Calculated properties

BaYCu2O5 (space group P4/mmm) was studied in DFT-PBEsol, where its near-Fermi-level density of states (DOS, window half-width ≈ 0.4 eV) equals 0.457 states/eV per atom.
ordered Ta0.75Nb0.25W (space group Pmmm) was studied in DFT-PBEsol, where its near-Fermi-level density of states (DOS, window half-width ≈ 0.4 eV) equals 0.712 states/eV per atom and its energy of mixing ΔE_mix (reference states: Ta3W5 and Ta3Nb5, both in space group Pmmm) equals -9.106 meV/atom.
Within DFT-PBE, CoNiSi4 (space group P4/mmm) (biaxially strained by -1% in the (001) plane) is found to have a near-Fermi-level density of states (DOS, window half-width ≈ 0.4 eV) of 0.185 states/eV per atom.
A neutral In vacancy (next to 1 P and 3 Sb) in In2PSb (space group P3m1) (36-atom cell) was studied in DFT-PBEsol (remark: doubtful), where its near-Fermi-level density of states (DOS, window half-width ≈ 0.4 eV) equals 0.200 states/eV per atom.
The point defect Va_O⁰ in beta-manganese dioxide (space group P42/mnm) (simulation box of 24 atoms) was studied in DFT-PBEsol, where its near-Fermi-level density of states (DOS, window half-width ≈ 0.4 eV) equals 0.317 states/eV per atom, its spin polarisation near the Fermi level equals -4.38 %, its total magnetic moment per cell equals 0.166 μ_B and its max. atomic spin moment ms equals 2.599 μ_B.
Within optB88-vdW, Pd3Ni5 (space group Pm) is found to have a near-Fermi-level density of states (DOS, window half-width ≈ 0.4 eV) of 1.609 states/eV per atom, a spin polarisation near the Fermi level of -64.65 % and a max. atomic spin moment ms of 0.737 μ_B.
HfTe2 (space group P-3m1) (under +1.2% of biaxial strain in the (0001) plane) was studied in vdW-DF2, where its near-Fermi-level density of states (DOS, window half-width ≈ 0.4 eV) equals 0.248 states/eV per atom.
Within WC, H substituting for N (site 1 of 3) in Ta2W3C2N3 (space group P3m1) (16.7% H) is found to have a near-Fermi-level density of states (DOS, window half-width ≈ 0.4 eV) of 0.208 states/eV per atom.
Within rSCAN, the point defect H_i⁰ in ordered WGe0.25Si1.75 (space group Amm2) (simulation box of 36 atoms) is found to have a near-Fermi-level density of states (DOS, window half-width ≈ 0.4 eV) of 0.131 states/eV per atom.
The point defect H_i⁰ in B2 ruthenium aluminide (simulation box of 32 atoms) was studied in DFT-r2SCAN, where its near-Fermi-level density of states (DOS, window half-width ≈ 0.4 eV) equals 0.651 states/eV per atom.
Within DFT-PBE, the point defect Va_C⁰ (site 1 of 2) in Ta6C2N (space group P312) (simulation box of 27 atoms) is found to have a near-Fermi-level density of states (DOS, window half-width ≈ 0.4 eV) of 0.428 states/eV per atom.
Within DFT (LDA), ordered In0.5Al0.5BP2 (space group R3m) (remark: doubtful: the average over energy may be far from the value at the Fermi level itself, and can even change the other way) is found to have a near-Fermi-level density of states (DOS, window half-width ≈ 0.4 eV) of 0.082 states/eV per atom.